Relaxed structures from a DFT study of the reaction NH3(g) → NH2* + H* (dissociative adsorption) at two bonded surface atoms (bare C and bare C) on otherwise H-covered diamond(110)

They can include metastable forms and reference structures, such as a clean host or a free molecule. Learned potentials proposed many of the starting structures, and made any amorphous part.

A slab (C96H49N), relaxed in r2SCAN+rVV10 with the first 48 atoms held:
146
Lattice="10.0618 0 0 0 10.6722 0 0 0 22.5" pbc="T T F"
H 0 0.266 6
H 2.515 0.266 6
H 5.031 0.266 6
H 7.546 0.266 6
H 1.258 2.402 6
H 3.773 2.402 6
H 6.289 2.402 6
H 8.804 2.402 6
H 0 3.823 6
H 2.515 3.823 6
H 5.031 3.823 6
H 7.546 3.823 6
H 1.258 5.96 6
H 3.773 5.96 6
H 6.289 5.96 6
H 8.804 5.96 6
H 0 7.381 6
H 2.515 7.381 6
H 5.031 7.381 6
H 7.546 7.381 6
H 1.258 9.517 6
H 3.773 9.517 6
H 6.289 9.517 6
H 8.804 9.517 6
C 0 0.889 6.882
C 2.515 0.889 6.882
C 5.031 0.889 6.882
C 7.546 0.889 6.882
C 1.258 1.779 6.882
C 3.773 1.779 6.882
C 6.289 1.779 6.882
C 8.804 1.779 6.882
C 0 4.447 6.882
C 2.515 4.447 6.882
C 5.031 4.447 6.882
C 7.546 4.447 6.882
C 1.258 5.336 6.882
C 3.773 5.336 6.882
C 6.289 5.336 6.882
C 8.804 5.336 6.882
C 0 8.004 6.882
C 2.515 8.004 6.882
C 5.031 8.004 6.882
C 7.546 8.004 6.882
C 1.258 8.893 6.882
C 3.773 8.893 6.882
C 6.289 8.893 6.882
C 8.804 8.893 6.882
C 1.258 2.668 8.125
C 3.774 2.673 8.124
C 6.289 2.667 8.124
C 8.804 2.669 8.126
C 0 3.556 8.126
C 2.515 3.558 8.124
C 5.03 3.552 8.124
C 7.546 3.557 8.125
C 1.256 6.23 8.124
C 3.772 6.232 8.123
C 6.289 6.23 8.124
C 8.803 6.227 8.126
C -0.001 7.116 8.126
C 2.514 7.116 8.126
C 5.031 7.116 8.125
C 7.546 7.115 8.127
C 1.258 9.783 8.127
C 3.773 9.782 8.126
C 6.29 9.782 8.126
C 8.805 9.782 8.126
C 0.001 10.67 8.126
C 2.516 10.668 8.124
C 5.032 10.666 8.123
C 7.548 10.668 8.124
C 0.002 0.892 9.388
C 2.516 0.883 9.388
C 5.035 0.881 9.384
C 7.55 0.887 9.384
C 3.776 1.742 9.4
C 1.261 1.775 9.386
C 6.294 1.763 9.375
C 8.805 1.775 9.386
C 10.061 4.45 9.386
C 2.51 4.463 9.375
C 5.029 4.484 9.401
C 7.543 4.451 9.387
C 1.254 5.339 9.383
C 3.77 5.344 9.384
C 6.289 5.343 9.388
C 8.802 5.333 9.388
C 0 8.008 9.39
C 2.516 8.007 9.391
C 5.031 8.008 9.389
C 7.545 8.006 9.392
C 1.259 8.892 9.392
C 3.773 8.89 9.39
C 6.288 8.891 9.391
C 8.804 8.891 9.39
C 3.793 2.759 10.521
C 5.011 3.465 10.516
C 1.266 2.686 10.614
C 6.277 2.68 10.606
C 8.8 2.686 10.617
C 0.002 3.539 10.617
C 2.526 3.544 10.604
C 7.537 3.539 10.614
C 1.257 6.243 10.619
C 3.775 6.241 10.62
C 6.286 6.241 10.621
C 8.804 6.241 10.621
C -0.001 7.096 10.62
C 2.516 7.094 10.625
C 5.03 7.096 10.621
C 7.545 7.093 10.626
C 1.259 9.805 10.627
C 3.775 9.803 10.621
C 6.288 9.804 10.624
C 8.804 9.803 10.621
C 0 10.657 10.621
C 2.519 10.656 10.622
C 5.031 10.657 10.621
C 7.546 10.656 10.62
H 2.547 0.611 11.521
H 5.012 0.607 11.522
H 7.543 0.585 11.532
H 10.059 0.584 11.535
H 1.273 2.093 11.531
H 6.259 2.091 11.523
H 8.799 2.091 11.533
H 0.003 4.134 11.533
H 2.541 4.135 11.521
H 7.531 4.131 11.532
H 1.256 5.64 11.531
H 3.802 5.611 11.517
H 6.258 5.614 11.52
H 8.806 5.642 11.534
H -0.001 7.692 11.536
H 2.515 7.691 11.54
H 5.03 7.693 11.536
H 7.547 7.691 11.541
H 1.257 9.208 11.542
H 3.777 9.209 11.538
H 6.289 9.209 11.541
H 8.804 9.207 11.537
H 4.265 2.362 12.854
N 4.683 2.102 13.747
H 5.065 2.956 14.136
H 3.924 1.823 14.358

A slab (C96H49N), relaxed in r2SCAN+rVV10 with the first 48 atoms held:
146
Lattice="10.0618 0 0 0 10.6722 0 0 0 22.5" pbc="T T F"
H 0 0.266 6
H 2.515 0.266 6
H 5.031 0.266 6
H 7.546 0.266 6
H 1.258 2.402 6
H 3.773 2.402 6
H 6.289 2.402 6
H 8.804 2.402 6
H 0 3.823 6
H 2.515 3.823 6
H 5.031 3.823 6
H 7.546 3.823 6
H 1.258 5.96 6
H 3.773 5.96 6
H 6.289 5.96 6
H 8.804 5.96 6
H 0 7.381 6
H 2.515 7.381 6
H 5.031 7.381 6
H 7.546 7.381 6
H 1.258 9.517 6
H 3.773 9.517 6
H 6.289 9.517 6
H 8.804 9.517 6
C 0 0.889 6.882
C 2.515 0.889 6.882
C 5.031 0.889 6.882
C 7.546 0.889 6.882
C 1.258 1.779 6.882
C 3.773 1.779 6.882
C 6.289 1.779 6.882
C 8.804 1.779 6.882
C 0 4.447 6.882
C 2.515 4.447 6.882
C 5.031 4.447 6.882
C 7.546 4.447 6.882
C 1.258 5.336 6.882
C 3.773 5.336 6.882
C 6.289 5.336 6.882
C 8.804 5.336 6.882
C 0 8.004 6.882
C 2.515 8.004 6.882
C 5.031 8.004 6.882
C 7.546 8.004 6.882
C 1.258 8.893 6.882
C 3.773 8.893 6.882
C 6.289 8.893 6.882
C 8.804 8.893 6.882
C 1.259 2.668 8.125
C 3.774 2.673 8.124
C 6.289 2.668 8.124
C 8.804 2.669 8.126
C 0 3.556 8.126
C 2.515 3.558 8.125
C 5.03 3.553 8.124
C 7.546 3.557 8.125
C 1.256 6.23 8.124
C 3.772 6.231 8.123
C 6.289 6.23 8.124
C 8.804 6.227 8.126
C -0.001 7.115 8.126
C 2.514 7.116 8.126
C 5.031 7.116 8.125
C 7.546 7.115 8.127
C 1.258 9.783 8.127
C 3.773 9.782 8.125
C 6.29 9.782 8.126
C 8.805 9.782 8.126
C 0.001 10.67 8.126
C 2.515 10.668 8.124
C 5.032 10.666 8.122
C 7.549 10.668 8.124
C 0.002 0.892 9.388
C 2.515 0.882 9.388
C 5.035 0.881 9.384
C 7.55 0.887 9.383
C 3.776 1.741 9.4
C 1.261 1.775 9.387
C 6.295 1.762 9.375
C 8.805 1.775 9.386
C -0.001 4.45 9.386
C 2.51 4.463 9.375
C 5.028 4.484 9.4
C 7.543 4.451 9.387
C 1.254 5.339 9.384
C 3.769 5.345 9.384
C 6.289 5.343 9.388
C 8.803 5.333 9.388
C 0 8.007 9.39
C 2.516 8.007 9.391
C 5.031 8.008 9.389
C 7.545 8.006 9.392
C 1.259 8.892 9.392
C 3.773 8.89 9.389
C 6.288 8.891 9.391
C 8.804 8.89 9.39
C 3.793 2.76 10.516
C 5.011 3.467 10.52
C 1.267 2.686 10.615
C 6.278 2.681 10.603
C 8.801 2.687 10.617
C 0.004 3.539 10.617
C 2.527 3.544 10.606
C 7.538 3.539 10.614
C 1.258 6.242 10.62
C 3.774 6.241 10.621
C 6.285 6.241 10.621
C 8.803 6.241 10.621
C 0 7.095 10.621
C 2.516 7.094 10.624
C 5.029 7.096 10.62
C 7.544 7.093 10.627
C 1.259 9.804 10.626
C 3.774 9.802 10.62
C 6.288 9.804 10.625
C 8.805 9.802 10.62
C 0.001 10.656 10.621
C 2.518 10.656 10.621
C 5.029 10.656 10.62
C 7.547 10.655 10.619
H 2.546 0.611 11.52
H 5.002 0.614 11.517
H 7.548 0.585 11.531
H 10.06 0.583 11.535
H 1.273 2.093 11.532
H 6.263 2.091 11.521
H 8.801 2.091 11.533
H 0.005 4.135 11.533
H 2.546 4.135 11.523
H 7.53 4.132 11.531
H 1.26 5.641 11.532
H 3.796 5.62 11.523
H 6.256 5.615 11.522
H 8.806 5.642 11.535
H 0 7.691 11.537
H 2.515 7.688 11.541
H 5.028 7.69 11.537
H 7.546 7.69 11.542
H 1.258 9.207 11.541
H 3.775 9.205 11.536
H 6.289 9.206 11.54
H 8.805 9.205 11.536
H 4.634 3.853 12.821
N 4.468 4.219 13.758
H 5.371 4.509 14.116
H 4.177 3.43 14.325
